DD-PBE0 on HSE06 geometries gives a Ru interstitial (Ruᵢ) in 4H-silicon carbide (4H polytype, charge +1, spin 1/2, about Cs symmetry, nucleus: C with 4 Si at 1.86 to 1.98 Å and 1 Ru at 2.35 Å, 2.35 Å from the atom with the most spin) a site spin magnetisation (Voronoi-cell integration) of 0.065 electrons.